Calculated properties

Formula; Space group; Case; Theory; Remark; Result
rhombohedral chromium selenide (Cr2Se3); R-3, #148; -; DFT (LDA); doubtful: the average over energy may be far from the value at the Fermi level itself, and can even change the other way; density of states within about 0.4 eV of the Fermi level 0.352 states/eV per atom
orthorhombic Si2CGe (100); Pmn21, #31; 5.0 Å slab; DFT (r2SCAN); doubtful: it includes the strain energy of another functional's geometry; surface energy 1.42 J/m2
tetragonal VSi5C6; P-4m2, #115; -; DFT (PBEsol); -; "lattice constant a 3.093 Å; lattice constant c 13.20 Å"
L12 AuPd3 (111); -; 6.8 Å slab; EAM (force field); -; surface energy 1.35 J/m2
orthorhombic Cd2SnO4; -; Cd-site Cu, 1 of 8 replaced; DFT (PBEsol); -; calculated gap between filled and empty levels 0.000 eV
orthorhombic cobalt carbide (Co2C); Pnnm, #58; (100) facet, 4.3 Å slab; DFT (PBEsol); -; work function 4.80 eV
B2 ScCu (110); -; 4.6 Å slab; DFT (PBE); -; density of states within about 0.2 eV of the Fermi level 1.052 states/eV per atom
rutile-type WO2 (100); -; 12.5 Å slab; DFT (PBE); -; density of states within about 0.2 eV of the Fermi level 0.302 states/eV per atom
monoclinic aluminum niobium oxide (AlNbO4); P21, #4; (100) facet, 4.9 Å slab; DFT (PBEsol); -; calculated band gap 3.05 eV
NaLiAl2O4; C2/m; -; PBE+D2; -; calculated smallest direct gap 5.693 eV
monoclinic InAlAsP; Cm, #8; -; DFT (r2SCAN); -; energy of formation -0.51 eV/atom
trigonal TlAlPAs (11-20); P3m1, #156; 8.2 Å slab; DFT (PBEsol); -; electron affinity 4.23 eV
monoclinic YInTe2Cl2; Pc, #7; -; PET-OMat-S+D3(BJ) (machine-learned potential); -; bulk modulus 15 GPa
tetragonal molybdenum arsenide (Mo5As4); I4/m, #87; (110) facet, 13.5 Å slab; DFT (PBEsol); -; "mean distance to the nearest neighbour 2.508 Å; distance between the film's outermost nuclei 11.56 Å; shortest distance between two atoms 2.471 Å"
rhombohedral ordered Ge0.1Si0.9; R3m, #160; -; DFT (PBE); -; "calculated widest gap near the Fermi level 0.525 eV; calculated gap between filled and empty levels 0.525 eV"
trigonal copper zinc sulfide (CuZnS2); P3m1, #156; -; PET-OMat-S (machine-learned potential); -; energy of formation -0.46 eV/atom
C49 TiSi2 (001); Cmcm, #63; 3.5 Å slab; DFT (r2SCAN); doubtful: it includes the strain energy of another functional's geometry; surface energy 1.78 J/m2
tetragonal iron boride (Fe2B); I4/mcm, #140; (101) facet, 6.3 Å slab; DFT (LDA); -; surface energy 3.55 J/m2
L10 AuCu (110); P4/mmm, #123; 8.2 Å slab; PET-OMAD-S (machine-learned potential); -; surface energy 1.42 J/m2
Si-I; -; neutral interstitial Si, 32-site supercell, all Δμ = 0 relative to the elemental phases; SCAN; doubtful: it includes the strain energy of another functional's geometry; defect formation energy 4.43 eV
MgPtO2; R-3m; (11-20) surface, 7.4 Å film; DFT (PBE); -; calculated band gap 0.00 eV
cubic Na-In compound NaIn (110); Pm-3m, #221; 8.0 Å slab; DFT (LDA); doubtful: it includes the strain energy of another functional's geometry; surface energy 0.52 J/m2
ScMo2Ga4; I4/mmm; (101) surface, 8.2 Å film; DFT (PBEsol); -; calculated band gap 0.00 eV
monoclinic Mg4SnSiO8; P2/m, #10; -; RPBE; -; "calculated widest gap near the Fermi level 3.399 eV; calculated gap between filled and empty levels 3.399 eV"
W2MoTeS3Se2; -; nanosheet; HSE06@PBE; doubtful; electron affinity 3.19 eV
trigonal Al6C3SeS2 (10-10); P31m, #157; 10.4 Å slab; DFT (PBEsol); -; surface energy 1.15 J/m2
PbSn4Se5; I4/mmm; (110) surface, 9.0 Å film; DFT (PBE); doubtful: it includes the strain energy of another functional's geometry; surface energy 0.15 J/m2
Al2SbP; Cm; -; DFT (PBEsol); doubtful: it includes the strain energy of another functional's geometry; energy of mixing from AlP and AlSb in the F-43m structure 40.11 meV/atom
tetragonal Ga2AlNAs2; I-4m2, #119; -; MS2; doubtful: the gap is so narrow that the bands may be crossed or inverted; calculated smallest direct gap 0.139 eV
1T-TaS2; P-3m1; sheet, 4 layers; DFT (LDA); -; density of states within about 0.2 eV of the Fermi level 0.487 states/eV per atom
zinc-blende GaSb (110); -; 13.0 Å slab; PET-OMAD-S (machine-learned potential); -; surface energy 0.52 J/m2
cubic calcium magnesium fluoride (Ca3MgF8); Pm-3m, #221; -; DFT (PBEsol); -; highest zone-centre vibration of the computed cell 417.6 cm⁻¹